DFT results

| compound | space group | system | functional | remark | result |
|---|---|---|---|---|---|
| Au4AgCu2 | Pbam | neutral Au_Ag center, 28 atoms per supercell | r2SCAN meta-GGA | - | average DOS within approximately ±0.4 eV of the Fermi level 0.298 states/eV per atom |
| Fr2CuF5 | P4/mmm | O_F center (5-fold site), O doping level: 20% | r2SCAN+D3(BJ) | doubtful | average DOS within approximately ±0.4 eV of the Fermi level 0.379 states/eV per atom; spin polarisation in the vicinity of the Fermi level -4.05 % |